DFT results

Crystal; Space group; System; Method; Remark; Result
GaMg4Zn; -; (110) thin film, thickness ~12 Å, Si replacing the outermost Ga atoms; DFT-PBEsol; doubtful; density of states within about 0.2 eV of the Fermi level 0.374 states/eV per atom
Ba6Au2Al; Fmmm; -; DFT-r2SCAN; -; density of states within about 0.2 eV of the Fermi level 0.918 states/eV per atom
Heusler GaRu2V (110); -; slab thickness = 6.3 Å; r2SCAN+SOC; -; density of states within about 0.2 eV of the Fermi level 0.822 states/eV per atom
BaO6Ru2 (100); Pbam; slab thickness = 9.0 Å; mBEEF; -; density of states within about 0.2 eV of the Fermi level 0.486 states/eV per atom
MoSiV; -; (10-10) thin film, film thickness ~12 Å, plane indexed on the ordered lattice, Hf replacing the outermost V atoms; DFT-PBEsol; -; density of states within about 0.2 eV of the Fermi level 0.627 states/eV per atom
Mg5Zn (10-10); R32; slab thickness = 7.7 Å; DFT-r2SCAN; -; density of states within about 0.2 eV of the Fermi level 0.401 states/eV per atom
manganese aluminum (101); P4/mmm; slab thickness = 12.8 Å; mBEEF; -; "density of states within about 0.2 eV of the Fermi level 0.578 states/eV per atom; spin polarisation near the Fermi level -39.36 %; largest spin moment on one atom 3.420 μB"
Mn2PuSi2 (100); I4/mmm; slab thickness = 3.8 Å; DFT-r2SCAN; doubtful; "density of states within about 0.2 eV of the Fermi level 0.789 states/eV per atom; spin polarisation near the Fermi level 63.81 %; largest spin moment on one atom 3.694 μB"
Ta2VFe; Fm-3m; -; HISS; -; "density of states within about 0.2 eV of the Fermi level 0.891 states/eV per atom; mean Fermi velocity 3.193 10⁵ m/s"
Sc2IrCo; Fm-3m; (110) surface, 6.7 Å film; BEEF-vdW; -; "density of states within about 0.2 eV of the Fermi level 0.850 states/eV per atom; spin polarisation near the Fermi level -33.73 %; largest spin moment on one atom 0.857 μB"
CNbRuZr (11-20); P-6m2; slab thickness = 4.7 Å; EV93; -; density of states within about 0.2 eV of the Fermi level 0.769 states/eV per atom
Al3FeRh2; P4/mmm; -; DFT-PBEsol; -; density of states within about 0.2 eV of the Fermi level 0.562 states/eV per atom
Al4Fe5W (101); P4/mmm; slab thickness = 11.3 Å; DFT-PBEsol; -; "density of states within about 0.2 eV of the Fermi level 0.857 states/eV per atom; spin polarisation near the Fermi level -30.86 %; largest spin moment on one atom 2.659 μB"
Au5Pd4 (100); I4/mmm; slab thickness = 12.8 Å; DFT (LDA); doubtful; density of states within about 0.2 eV of the Fermi level 0.770 states/eV per atom
AgAu3Sr2 (010); Cm; slab thickness = 7.1 Å; DFT-PBEsol; -; density of states within about 0.2 eV of the Fermi level 0.380 states/eV per atom
Ag5Cu3; C2/m; (100) surface, 9.0 Å film; DFT-PBEsol; -; density of states within about 0.2 eV of the Fermi level 0.308 states/eV per atom